Formula, Case, Functional, Remark, Harmonic vibrational wavenumber ν̃ [cm⁻¹]
hydroxylated (101) face of α-cristobalite SiO2 with 4.9 OH nm⁻² present as single silanols, "band of the O-H stretch of hydrogen-bonded OH bonded to Si (one mode per cell) at the reacting site before the step Y-O-H* + HfCl4 → Y-O-HfCl3* + HCl (earlier: YCp3 binds at O-H and loses Cp as CpH, then H2O replaces the grafted group's Cp with OH, releasing CpH (twice)), A_cell = 1.6 nm²", PBEsol, "such values missed their lab check in r2SCAN+rVV10; one OH had gained or lost an atom beforehand, which the equation doesn't show", 3264